Crystal	Symmetry	Method	Theoretical smallest direct gap [eV]
FeSbTe	P2_1/c	HSE	1.06